Q: What does RPBE on r2SCAN geometries give for vacancy-assisted K migration in cubic Mo3Al (Pm-3n) (Mo sublattice, paired with V_Mo, rich limits at the elemental references or the onset of spontaneous vacancy formation, other compounds not considered) (remark: the same calculation in r2SCAN missed its lab check; diffusion in real samples may be far faster)?
A: The Mo-rich activation energy for diffusion via equilibrium vacancies is 4.97 eV and the Al-rich activation energy for diffusion via equilibrium vacancies is 4.67 eV.

Q: What does r²SCAN give for vacancy-assisted La migration in hexagonal palladium silicide (P-62m) (Pd sublattice, paired with V_Pd, rich limits at the elemental references or the onset of spontaneous vacancy formation, other compounds not considered) (remark: this method missed its lab check; the whole cell distorts, so it may depend on the cell's size; diffusion in real samples may be far faster)?
A: The Pd-rich activation energy for diffusion via equilibrium vacancies is 2.34 eV and the Si-rich activation energy for diffusion via equilibrium vacancies is 1.30 eV.

Q: What does RPBE on r2SCAN geometries give for vacancy-assisted Zr migration in orthorhombic rhodium silicide (Pnma) (Rh sublattice, paired with V_Rh, lattice parameters b < a < c, rich limits at the elemental references or the onset of spontaneous vacancy formation, other compounds not considered) (remark: the same calculation in r2SCAN missed its lab check; may not be converged with the cell's size; an upper bound; diffusion in real samples may be far faster)?
A: The Rh-rich activation energy for diffusion via equilibrium vacancies is 4.80 eV and the Si-rich activation energy for diffusion via equilibrium vacancies is 3.22 eV.

Q: What does PBEsol on r2SCAN geometries give for Sb migration by the vacancy mechanism in Rh (Fm-3m) (on Rh's site, paired with a vacancy of Rh) (remark: the same calculation in r2SCAN missed its lab check on differences between solutes)?
A: The diffusion activation energy at the equilibrium vacancy concentration is 3.76 eV and the diffusion activation energy at constant vacancy concentration is 1.59 eV.

Q: What does PBEsol on r2SCAN geometries give for vacancy-assisted Mo migration in hexagonal hafnium (P63/mmc) (substituting for Hf, as a complex with a vacant Hf site) (remark: the same calculation in r2SCAN missed its lab check on differences between solutes)?
A: The diffusion activation energy at the equilibrium vacancy concentration is 2.86 eV and the diffusion activation energy at constant vacancy concentration is 0.50 eV.

Q: What does r²SCAN give for Pd migration by the vacancy mechanism in ZrSi2 (Cmcm) (on Si's site, paired with a vacancy of Si, axes c < a < b, rich limits set by the pure elements or spontaneous vacancies, ignoring other compounds) (remark: this method missed its lab check; diffusion in real samples may be far faster)?
A: The Zr-rich activation energy for diffusion via equilibrium vacancies is 1.68 eV and the Si-rich activation energy for diffusion via equilibrium vacancies is 2.47 eV.

Q: What does r²SCAN give for vacancy-assisted Sc migration in tetragonal titanium trialuminide (I4/mmm) (Al sublattice, paired with V_Al, rich limits at the elemental references or the onset of spontaneous vacancy formation, other compounds not considered) (remark: this method missed its lab check; an upper bound; diffusion in real samples may be far faster)?
A: The Ti-rich activation energy for diffusion via equilibrium vacancies is 3.10 eV and the Al-rich activation energy for diffusion via equilibrium vacancies is 3.68 eV.

Task: estimate the RPBE on r2SCAN geometries result for vacancy-assisted K migration in cubic tungsten (Pm-3n) (substituting for W, as a complex with a vacant W site) (remark: the same calculation in r2SCAN missed its lab check on differences between solutes).
Answer: diffusion activation energy at the equilibrium vacancy concentration 5.02 eV and diffusion activation energy at constant vacancy concentration 1.55 eV